DFT results

MoMnIrSi (molybdenum manganese iridium silicide) (F-43m, No. 216), (110) surface plane, slab thickness = 4.2 Å / r²SCAN (remark: doubtful) / WF: 4.59 eV